Sr2Au [Pnnm] / the bands' velocities (r²SCAN, with PBEsol's spin-orbit correction) / plasma energy ħω_p calculated with r2SCAN, including any SOC shift 2.94 eV
MgZr3Zn4 [I4/mmm] / anisotropic Eliashberg theory in r²SCAN / anisotropic Migdal–Eliashberg critical temperature Tc calculated with r²SCAN 0.0 K